[GFN1-xTB (tight binding)] Ga3PAs2 (space group I-4m2), +2.4% biaxial strain in the (001) plane: average volume per atom = 24 Å³ per atom
[LDA] CsYIn2I6 (space group R3, #146): computed bandgap energy = 2.2 eV